DFT results

With DFT-PBEsol, we obtain for the band of the symmetric C-H stretch of CH3 bonded to C (the lower in wavenumber of 2 such; one mode per cell) at the reacting site before the step (O)2Hf(NEtMe)2* + H2O → (O)2Hf(NEtMe)(OH)* + HNEtMe (earlier: Hf(NEtMe)4 binds at O-H and loses NEtMe as HNEtMe, then the grafted group loses NEtMe as HNEtMe to another O-H) on amorphous SiO2 surface with 4.1 OH groups per nm² (1.5 nm² cell) (remark: such values missed their lab check in r2SCAN+rVV10; one small patch, and a learned potential made the glass) a ν̃_harm of 2921 cm⁻¹.